Computed values

The (11-20) surface of La4In3 [R-3] (14.6 Å film) was studied in BEEF-vdW, where its calculated band gap equals 0.00 eV.
Within DFT-r2SCAN, neutral V$_{Cu}$ in CuYSrS$_{3}$ [No. 63] (periodic cell with 36 atoms) is found to have a mean outward shift of the defect site's first shell of neighbours of 0.112 Å and a largest shift of a host atom of 0.125 Å.